Calculated properties

compound & space group & case & method & remark & result \\
\hline
electron-impact cracking of TaFCl2 gas to TaCl2⁺ + F + 2e⁻ & - & - & PBE0-D3(BJ)//ωB97X-D3(BJ) & not checked against measurements; a ground state's spin is unsure & 0 K thermochemical threshold energy 14.00 eV \\
CrB-type YGe & - & after r2SCAN structural relaxation, unit cell with c < a < b & PBEsol + Boltzmann transport with a constant mean free path & the same calculation in r2SCAN missed its lab check; a component's sign depends on the scattering that is assumed; so anisotropic that a polycrystal's value can lie far from the mean & 295 K ordinary Hall coeff. (low field, B along a, − for electrons, + for holes) -0.492 ×10⁻¹⁰ m³/C; ordinary RH (B ∥ b, B → 0, 295 K) 1.29 ×10⁻¹⁰ m³/C; low-field ordinary Hall coeff. (295 K, B ∥ c, n-type negative) 4.43 ×10⁻¹⁰ m³/C; orientationally averaged weak-field ordinary Hall coefficient at 295 K 1.74 ×10⁻¹⁰ m³/C \\
gaseous tris(N,N'-diisopropylformamidinato)yttrium (Y(iPr-fmd)3) & - & Y atom (bonded to 6 N and 3 C), isolated, in vacuum & HSE06 ΔSCF on r2SCAN+rVV10 geometries & its lab check passed, but lacked some of these elements; its calibration, in a metal, may not carry over; less sure for a transition metal in a compound & Y 3d5/2 ionization potential (IP, relative to vacuum, aligned to one experimental line) 162.32 eV \\
non-crystalline In–Ga–Zn oxide with [In]:[Ga]:[Zn] = 3:1:2 & - & O atom (bonded to 1 Ga and 3 Zn; 2.96 Å from the defect) at interstitial H (charge -1; as H on metal; nearest metals Ga at 1.6 Å, In at 2.2 Å, Zn at 3.2 Å, Zn at 3.3 Å and Zn at 3.3 Å) & r2SCAN & not checked against measurements; a learned potential made the glass; usually not the lowest form at this charge; without the cell's charged background, about 0.2 eV higher per unit of positive charge; with the core hole its sign may differ & initial-state O 1s binding energy relative to the average for oxygen in the defect-free film -0.17 eV; initial-state O 1s core-level binding energy shift relative to the same atom in the defect-free structure 0.04 eV \\
thermal ALD of Rh on Rh(111) from [RhCl(CO)2]2, then H2 & - & doses: 10 Pa for 2 s then 100 Pa for 10 s, with 5 s purges & a mean-field microkinetic model on r2SCAN+rVV10//rev-vdW-DF2 (worse than guessing on published processes) & this model missed its lab check; the model has no sink for the precursor's carbon, so any that stays limits growth; no sign that the precursor is stable; the slab's lower magnetic state isn't used & upper edge of the ALD window within the scanned range of 50 to 400 °C 325 °C \\
bare Ru(0001) & - & reaction [C6H13S]* + Hf(NMe2)4 → NMe2* + [C6H13S]Hf(NMe2)3 (Hf(NMe2)4 = tetrakis(dimethylamido)hafnium) at a full inhibitor layer of hexanethiol (bound by HexSH → C6H13S* + ½ H2; 5.7 per nm²), 1.57 nm² cell, gas at 10 Pa & transition-state theory on rev-vdW-DF2//r2SCAN+rVV10 & not checked against measurements; from a constrained structure, not a true saddle; the final products' energy is unknown; with estimated vibrations & log10(net TOF / s⁻¹) at 150 °C, without competing reactions -94.8; log10(net TOF / s⁻¹) at 250 °C, without competing reactions -78.0; log10(net TOF / s⁻¹) at 350 °C, without competing reactions -66.5 \\
sulfur substituting for ruthenium at the Σ9 (221)[1-10] symmetric tilt grain boundary in CsCl-type RuAl & - & site of lowest segregation energy, one solute atom per 0.80 nm² & r2SCAN & - & solute-to-nearest-Ru distance for the S solute 2.30 Å; solute-to-nearest-Al distance for the S solute 2.36 Å; Bader charge of the S solute -1.15 e; Voronoi cell volume of the S solute 15.1 Å³ \\
(101) face of alpha-cristobalite SiO2 with 2.4 O-bound trimethylsilyl groups and 2.4 OH groups per square nanometre & - & reacted butanal (turned into C5H11O (with CH3 from the slab, on Si)), 0.61 nm⁻² coverage & r2SCAN on r2SCAN+rVV10 geometries & one of several forms of this termination; other products may be lower & adsorbate-induced vacuum level shift relative to the adsorbate-free surface 0.06 eV \\
O-site F dopant in amorphous InGaZnO (In/Ga/Zn = 1/3/2) & - & on the oxygen site formerly bound to gallium at 1.79 Å, zinc at 1.94 and 2.10 Å and indium at 2.41 Å & HSE06 (relaxed in HSE06) & a learned potential made the glass; not checked against measurements; one site in one model; the ion has left its site, so it's more like an interstitial near a neutral vacancy & (+1/-1) level's depth below the conduction band minimum -0.29 eV \\
amorphous In-Ga-Zn oxide (In:Ga:Zn = 4:2:3) & - & O atom (of a hydroxyl; neighbours Ga at 1.84 Å (which has 4 O), Zn at 1.93 Å (4 O); H at 1.039 Å; 1.04 Å from the defect) at interstitial H (charge -1; as a hydroxyl; nearest metals Ga at 2.2 Å, Zn at 2.2 Å, Ga at 2.5 Å, Zn at 2.6 Å and In at 3.1 Å) & r2SCAN & not checked against measurements; a learned potential made the glass; metals trap two of the electrons, and in HSE06 such forms are almost never as stable as charge +1; includes a lasting rearrangement of the glass; without the cell's charged background, about 0.2 eV higher per unit of positive charge; with the core hole its sign may differ & initial-state O 1s binding energy relative to the average for oxygen in the defect-free film -0.10 eV; initial-state O 1s core-level binding energy shift relative to the same atom in the defect-free structure -0.42 eV \\
H interstitial near the interfaces of a ZrO2/SiO2/Si(001) gate stack & - & 1.7 Å into the amorphous SiO2 from interface 1, the upper (001) face of Si against SiO2, bonded to 1 O at charge +1, bonded to 1 Si at charge -1, Fermi level at the VBM of Si, against H2 molecules & r2SCAN & one site in one model; probably a metastable form; not checked against measurements & E^f (q = +1) 0.87 eV; E^f (q = 0) 2.32 eV \\
acetylacetone (enol) adsorbed on θ-TaN(0001), with a full layer of NH in the places of the next N & - & coverage 1.12 per nm², intact & r2SCAN+rVV10 & an idealized termination & surface deformation energy 0.04 eV; deformation energy of the adsorbate 0.00 eV; interaction energy of the deformed adsorbate and surface -0.66 eV; nonlocal dispersion contribution to the adsorption energy -0.45 eV \\
Ba2Pd5Ge4 (barium palladium germanide) & Cmce, #64 & after r2SCAN structural relaxation, unit cell with c < a < b & r2SCAN + Boltzmann transport with a constant relaxation time & this method missed its lab check on Hall coefficients for a constant mean free path; so anisotropic that a polycrystal's value can lie far from the mean & 295 K ordinary Hall coeff. (low field, B along a, − for electrons, + for holes) -2.81 ×10⁻¹⁰ m³/C; ordinary RH (B ∥ b, B → 0, 295 K) 8.56 ×10⁻¹⁰ m³/C; low-field ordinary Hall coeff. (295 K, B ∥ c, n-type negative) 9.51 ×10⁻¹⁰ m³/C; orientationally averaged weak-field ordinary Hall coefficient at 295 K 5.09 ×10⁻¹⁰ m³/C \\
interstitial molecular O2 in amorphous indium gallium oxide (In:Ga = 1:2) & - & EF = E_CBM, with respect to O2(g), site bordering a void, geometry at charge 0: spin-triplet O2, both O atoms without metal bonds & HISS & a learned potential made the glass; not checked against measurements, and a related check on crystals missed; without dispersion; one site in one model & defect formation energy E^f[X^q] for q = 0 1.37 eV; defect formation energy E^f[X^q] for q = -1 -0.19 eV \\
O-site F dopant in amorphous InGaZnO (In/Ga/Zn = 3/1/1) & - & O site with d(O–Zn) = 1.91 Å and d(O–In) = 2.02, 2.03 Å in the defect-free cell, εF at CBM, μ = ½E(F2) and ½E(O2) & r2SCAN & a learned potential made the glass; not checked against measurements; one site in one model & defect formation energy E^f[X^q] for q = +1 -1.34 eV \\
hexagonal La2O3 & P-3m1 & interstitial H next to interstitial H, charge +2, at a 4-fold site of O, C1 but nearly Cs symmetry, local vibrational mode: the 4th highest of 6, a bend or wag of H across its bond to O & r2SCAN & - & harmonic vibrational wavenumber 1172 cm⁻¹; wavenumber ν̃ in the harmonic approximation for ²H on both H sites of the defect 834 cm⁻¹ \\
cyclo[CH2CHCHCHCHCH] adsorbed on the Si-terminated (112) surface of tetragonal WSi2 & - & - & optB88-vdW//rev-vdW-DF2 & the same calculation in rev-vdW-DF2 missed its lab check & energy of formation from CH4(g) and H2(g) 4.96 eV \\
(2×1)-reconstructed Ge(100) surface with each dimer atom capped by a single H & - & band of the symmetric Hf-Cl stretch of Cl bonded to Hf (one mode per cell) at the reacting site after the step Ge-H* + HfCl4 → Ge-HfCl3* + HCl, cell area 1.3 nm² & PBEsol & the product may have lower forms & average length of the stretching bonds 2.299 Å \\
two-atom system of uncharged N and V in free space & - & energies in the center-of-mass system, collision at zero impact parameter, lowest state found & scalar-relativistic CCSD(T) & not checked against measurements & apsis of the collision at 1000 eV 0.3473 Å; apsis of the collision at 3000 eV 0.2142 Å \\
otherwise H-terminated Si(001)-(2×1) & - & reaction Ga(CH3)3(g) → Ga(CH3)2* + CH3* (dissociative adsorption) at the two atoms of one dimer (bare Si and bare Si), 2.36 nm² surface cell & rev-vdW-DF2//r2SCAN+rVV10 & not checked against measurements & ΔE_rxn from the separated reactants to the product -2.73 eV \\
CoSi2 (cobalt silicide) & Fm-3m, #225 & point defect Co(i) & r2SCAN & this method missed its lab check on diffusion in compounds & activation energy for migration 2.65 eV; activation enthalpy of diffusion, ΔHf + ΔHm, at stoichiometry and 300 °C 3.28 eV \\
amorphous InGaZnO4 (cooled at 3 K/ps) & - & Ga atom (bonded to 5 O; 3.52 Å from the defect) at an O vacancy (charge 0; the missing O was bonded to 3 In and 1 Zn; nearest metals In at 1.4 Å, In at 2.0 Å, In at 2.7 Å, Zn at 2.7 Å and Ga at 3.1 Å) & r2SCAN & not checked against measurements; a learned potential made the glass; it may ionize in a larger cell; with the core hole its sign may differ & initial-state Ga 1s binding energy relative to the average for gallium in the defect-free film -0.07 eV; initial-state Ga 1s core-level binding energy shift relative to the same atom in the defect-free structure -0.06 eV \\
zinc-blende InP & F-43m & Sn on P's site, in the growth that favours it most, with chemical potentials relative to the elements of 0 eV for Sn and -0.71 eV for P & r2SCAN+rVV10 with HSE06 band edges & not checked against measurements & formation energy at the VBM for charge state +1 1.18 eV; formation energy at the VBM for charge state -1 2.07 eV; formation energy (EF = Eg/2) 1.36 eV \\
Be-doped layered hexagonal Zn0.67Mg0.33O (16.7% of cation sites, layers held flat) & - & 0 GPa, Zn24Mg16Be8O48 quasirandom supercell, single configuration & LDA & not checked against measurements & a-axis lattice constant 3.274 Å; lattice constant c 4.376 Å \\